Computed values

Task: estimate the result of a mean-field microkinetic model on r2SCAN+rVV10//rev-vdW-DF2 (worse than guessing on published processes) for H2O-based thermal ALD of ruthenium from [Ru(η⁵-2,4-Me2C5H5)2] on Ru(0001) (doses: 10 Pa for 2 s then 100 Pa for 10 s, with 5 s purges, dmpd: 2,4-dimethylpentadienyl) (remark: this model missed its lab check; the model has no sink for the precursor's carbon, so any that stays limits growth; self-limited growth, with solid C favoured).
Answer: net Ru gain per ALD cycle at a substrate temperature of 300 °C 1.1 atoms/nm²